Calculated properties

compound; symmetry; case; functional; remark; result
alpha-Al2O3; -; Pb-on-Al substitution, charge 0, spin 1/2, about C3 symmetry, nucleus: Pb with 6 O at 2.10 to 2.33 Å, part of the defect and with the most spin; PBEsol on HSE06 geometries; the isotropic part lacks core polarization; "Fermi-contact hyperfine coupling of ²⁰⁷Pb 37701 MHz; anisotropic ²⁰⁷Pb hyperfine constant b (A∥ = a + 2b) 26.4 MHz"
vacancy on the Ga site near the interface of SiO2 on both polar surfaces of Al0.25Ga0.75N; -; 3.9 Å into the Al0.25Ga0.75N from interface 2 (N-face (000-1) Al0.25Ga0.75N against SiO2), site bonded to 4 N; TASK; "one site in one model; the defect moves or rebonds away from this site; a broken-symmetry spin state; the same calculation in HSE06 missed its lab check"; disproportionation energy U_eff for 2 D^q → D^(q+1) + D^(q−1), q = +1 -0.66 eV
β-Ga2O3; -; pair made of a Be-on-Ga substitution and a Ti-on-Ga substitution, charge +1, spin 1/2, on the Ga site with 4 O at a mean 1.84 Å and the Ga site with 6 O at a mean 2.00 Å, about Cs symmetry, nucleus: Ga with 6 O at 1.94 to 2.10 Å, 4.18 Å from the atom with the most spin, mean of 2 alike; PBEsol on HSE06 geometries; -; "⁶⁹Ga quadrupolar coupling constant CQ 8.59 MHz; integrated spin magnetization in the atom's Voronoi volume -0.001 electrons"
Ni; Fm-3m; kink in the A step (close-packed, with a square microfacet) on the (111) surface, unreconstructed, from the vicinal (659) surface with kinks 8.6 Å apart and terraces 8.1 Å wide, mean over the Ni atoms with 7 neighbours within 2.94 Å; GGA-PBEsol; -; "outward displacement from the bulk position normal to the vicinal surface -0.12 Å; average bond length change relative to bulk -2.0 %; occupied d-band center relative to the Fermi level -1.69 eV; site-resolved magnetic moment 0.73 μB"